Within DFT-PBE, SrCu2As2 (Fmmm) is found to have a cell length a of 5.940 Å, a b of 5.956 Å, a c of 11.03 Å, a crystal density of 6.206 g/cm³, an average distance from each atom to its closest neighbor of 2.651 Å and a mean Cu–neighbor distance (4 nearest neighbors) of 2.490 Å.